{"formula": "Ac2ZnO4", "sg": "I4/mmm, tetragonal", "xc": "r2SCAN", "lowest optical phonon at the zone centre (negative if imaginary) [cm⁻¹]": 57.15}
{"formula": "CsNbCl6 (caesium hexachloroniobate(V))", "sg": "R-3, rhombohedral", "case": "P = 8 GPa", "xc": "GAM", "volume [Å³ per atom]": 23.4}
{"formula": "MgHgZn2Te4", "sg": "P-4m2", "xc": "PBEsol+D3", "bulk modulus [GPa]": 55}
{"formula": "Zn3Mg2S5", "sg": "I-4m2, tetragonal", "case": "cell parameters taken from Mg2Zn3Se5", "xc": "PBEsol", "calculated smallest direct gap [eV]": 1.833}